When Ca<sub>3</sub>Cu<sub>4</sub>Sn<sub>4</sub> in #12 is calculated with r2SCAN, the colour CIELAB (L*) is 76, the colour CIELAB (a*) is 0.00, the colour CIELAB (b*) is 10 and the colour CIELAB (C*) is 10.
We ran r²SCAN+U on Sr<sub>2</sub>Mn(PO<sub>4</sub>)(P<sub>2</sub>O<sub>7</sub>) in #14 and found that its hole mass (along a) is 1.5 m_e and its hole mass (along b) is 47 m_e.